{"formula": "(101)-oriented alpha-cristobalite SiO2 with a surface concentration of 4.9 NH2/nm2", "case": "reaction N-H* + ZrCp(NMe2)3 → N-Zr(C5H5)(NMe2)2* + HNMe2 (first ligand exchange), lateral cell size 1.63 nm²", "xc": "r2SCAN+rVV10", "remark": "the surface is metastable, as it has a lower form", "final-state Zr–N bond length (new bond) [Å]": 2.10}
{"formula": "insertion AlH(CH3)2(g) + GeH2(g) → Al(GeH3)(CH3)2(g)", "xc": "ωB97X-D3(BJ)", "net atomic charge of Al in the product from Hirshfeld population analysis [e]": 0.51, "net atomic charge of Ge in the product from Hirshfeld population analysis [e]": 0.06}
{"formula": "gaseous TaMe4", "case": "name: tetramethyltantalum", "xc": "binary-encounter-Bethe (BEB) theory on G0W0 levels//ωB97X-D3(BJ)", "remark": "not checked against measurements; a structure keeps a stray imaginary mode", "maximum total electron ionization cross section σ_max [Å²]": 20.1, "electron energy at which the ionization cross section peaks [eV]": 66}
{"formula": "zircon (ZrSiO4)", "case": "vacant O site (Va_O), charge +1, spin 1/2, about Cs symmetry, nucleus: O with 1 Si at 1.61 Å and 2 Zr at 2.23 to 2.24 Å, 1.61 Å from the atom with the most spin", "xc": "HSE06 hybrid DFT", "remark": "this charge is never the stable one", "¹⁷O isotropic hyperfine coupling constant [MHz]": -49.7, "anisotropic ¹⁷O hyperfine coupling constant b (A∥ = a + 2b) [MHz]": -13.5, "quadrupolar coupling constant χ of oxygen-17 [MHz]": 3.57, "EFG asymmetry parameter η": 0.88, "local spin population from Voronoi analysis [electrons]": 0.084, "s-projected spin magnetization within the atom's PAW sphere [electrons]": 0.006}
{"formula": "clean rutile TiO2(110)", "case": "ordered monolayer of the amine C12H27N (R-NH2 → RNH2*, R = dodecyl), areal density 2.61 nm⁻², 1-molecule supercell", "xc": "BEEF-vdW on rev-vdW-DF2 geometries", "remark": "not checked against measurements; sensitive to the slab's thickness", "SAM formation energy per molecule vs the unfunctionalized surface and gas-phase precursor (negative if exothermic) [eV]": -1.75}
{"formula": "reaction Al(CH3CH(CH2)CH3)(Me-amd)* → Al(Me-amd)* + CH3CH(CH2)CH3* on Al/Cu-terminated η2-CuAl(001) (axes b < c < a)", "case": "Me-amd: N,N'-dimethylacetamidinate", "xc": "RPBE//rev-vdW-DF2", "remark": "a much lower path may exist", "barrier height from the adsorbed reactant to the transition state [eV]": 0.93}
{"formula": "dissociation of adsorbed Si3H8 into SiH3SiHSiH3* and H* on Si-terminated NbSi2(10-12) bearing 7.8 CH3O per nm²", "case": "lateral cell area: 1.53 nm²", "xc": "r2SCAN+rVV10//rev-vdW-DF2", "remark": "the same calculation in rev-vdW-DF2 missed its lab check on clean surfaces' barriers; the surface itself rearranges; the barrier may be too low, as DFT didn't follow the whole path", "energy of the activated complex relative to the reactant in the gas phase [eV]": 1.72}
{"formula": "wurtzite GaN", "sg": "P63mc", "case": "As on N's site next to interstitial Be, charge +2, Cs symmetry, local vibrational mode: the 2nd highest of 7", "xc": "HSE06 at r2SCAN's lattice", "remark": "may lie within the host's longitudinal optical band", "harmonic frequency [cm⁻¹]": 785}
{"formula": "4H-SiC", "sg": "P63mc", "case": "P on Si's site next to a vacancy of C, on the hexagonal site of Si and the quasi-cubic site of C, net spin 1 μB at charge 0 and 0 μB at charge -1", "xc": "HSE06 hybrid DFT", "remark": "such values missed their lab check", "spectral width of the emission at T = 0 K (h⁺ capture, initial q = -1) [eV]": 0.35}
{"formula": "hydroxylated α-Al2O3(0001) (15.3 bridging OH/nm²)", "case": "band of the Ru-C stretch of CH bonded to two C and Ru (mixed with the skeletal bend at CH bonded to two C and Ru; the higher in wavenumber of 2 such; one mode per cell) at the reacting site after the step Ru(chd)(CO)3 → Ru(chd)(CO)2* + CO (chd = 1,3-cyclohexadiene), A_cell = 1.4 nm²", "xc": "r2SCAN+rVV10", "remark": "not checked against measurements; the product may have lower forms; less sure, as it couples to atoms that were held", "out-of-plane IR intensity per cell [km/mol]": 0.0}
{"formula": "amorphous phase of In-Ga-Zn-O with 3:1:1 cation stoichiometry", "case": "In atom (bonded to 5 O; 3.37 Å from the defect) at interstitial H (charge -1; as H on metal; nearest metals Ga at 1.8 Å, In at 1.9 Å, Zn at 3.0 Å, In at 3.4 Å and In at 3.4 Å)", "xc": "HSE06 on r2SCAN geometries", "remark": "such values missed their lab check, which had only other elements; a learned potential made the glass; usually not the lowest form at this charge", "¹¹⁵In quadrupolar coupling constant C_Q [MHz]": -70}
{"formula": "wz-GaN with a cation-site Sb concentration of 16.7%", "case": "zero stress, one Ga40Sb8N48 SQS supercell, coherent switching path through the planar layered-hexagonal structure", "xc": "DFT-LDA", "remark": "not checked against measurements; an electronic state is unsure; a structure has almost no gap, so the k-mesh may be too coarse", "relative energy of the reversed state (initial state = 0, dopants not redistributed) [meV per formula unit]": 10.7}